Calculated properties

With r²SCAN+rVV10, we obtain for Sc30Sb6NTe30 (P1) (without spin polarization) an enthalpy of formation of -1.36 eV atom⁻¹. Calculations on ordered ZnSe0.9375S0.0625 (Cm) with r²SCANh yield an enthalpy of formation of -0.91 eV atom⁻¹.